Formula & Space group & Method & Remark & Result \\
\hline
monoclinic lanthanum disulphide (LaS$_2$) & #12 & DFT (PBEsol) & without LO-TO splitting & highest phonon wavenumber at q = 0 (without LO–TO splitting) 412 1/cm \\
K2LiBi & Cmcm & hybrid DFT (HSE06) & - & mass density 3.252 g/cm^3; average nearest-neighbor distance 3.191 Å; unit-cell parameter a 10.74 Å; b 8.764 Å; lattice parameter c 6.383 Å; average nearest-neighbor distance around K (CN = 15) 4.038 Å \\